| crystal | symmetry | case | method | remark | result |
|---|---|---|---|---|---|
| rhombohedral YOF | R-3m | S on O's site | r2SCAN meta-GGA | - | number of unpaired electrons per defect of charge -3 1; number of unpaired electrons per defect of charge -4 0.0; μ_S in the PAW sphere at defect charge state q = -1 0.00 μ_B; μ_S in the PAW sphere at defect charge state q = -3 0.00 μ_B |
| GaN | - | boron at an interstitial site | r2SCAN meta-GGA | the spin is unsure; a lower state may be missing | number of unpaired electrons per defect of charge +3 0.0; number of unpaired electrons per defect of charge +1 0.0; number of unpaired electrons per defect of charge 0 1; number of unpaired electrons per defect of charge -1 0.0; μ_B in the PAW sphere at defect charge state q = 0 0.13 μ_B |
| anatase (O2Ti) | - | ruthenium at the titanium position | r2SCAN meta-GGA | the spin is unsure | number of unpaired electrons per defect of charge +4 0.0; number of unpaired electrons per defect of charge +3 1; number of unpaired electrons per defect of charge +2 2; number of unpaired electrons per defect of charge +1 3; number of unpaired electrons per defect of charge 0 2; number of unpaired electrons per defect of charge -1 1 |
| hexagonal CdSe | - | chromium at the cadmium position | r²SCAN+rVV10 | - | number of unpaired electrons per defect of charge +2 2; number of unpaired electrons per defect of charge +1 3; number of unpaired electrons per defect of charge 0 4; μ_Cr in the PAW sphere at defect charge state q = +2 2.38 μ_B; μ_Cr in the PAW sphere at defect charge state q = +1 2.89 μ_B; μ_Cr in the PAW sphere at defect charge state q = 0 3.37 μ_B |
| cubic diamond (C) | - | copper at an interstitial site | r2SCAN meta-GGA | the spin is unsure; a lower state may be missing | number of unpaired electrons per defect of charge +1 0.0; number of unpaired electrons per defect of charge 0 1; number of unpaired electrons per defect of charge -2 1; μ_Cu in the PAW sphere at defect charge state q = 0 0.14 μ_B; μ_Cu in the PAW sphere at defect charge state q = -2 0.14 μ_B |
| alpha-GeSe | Pnma | interstitial Ru | r²SCAN+rVV10 | the spin is unsure; a lower state may be missing | number of unpaired electrons per defect of charge +2 0.0; number of unpaired electrons per defect of charge 0 0.0; number of unpaired electrons per defect of charge -1 1; number of unpaired electrons per defect of charge -2 0.0; μ_Ru in the PAW sphere at defect charge state q = -1 0.30 μ_B |
| 3C-SiC | F-43m | I on C's site | r2SCAN meta-GGA | - | number of unpaired electrons per defect of charge +3 0.0; number of unpaired electrons per defect of charge +2 1; number of unpaired electrons per defect of charge +1 0.0; μ_I in the PAW sphere at defect charge state q = +2 0.01 μ_B |
| N5Ta3 | Cmcm, orthorhombic | yttrium at the tantalum position, 4c site, 6-fold coordinated by nitrogen, average site–N distance 2.08 Å | r2SCAN meta-GGA | - | number of unpaired electrons per defect of charge +4 0.0; number of unpaired electrons per defect of charge +3 1; number of unpaired electrons per defect of charge +2 0.0; number of unpaired electrons per defect of charge +1 1 |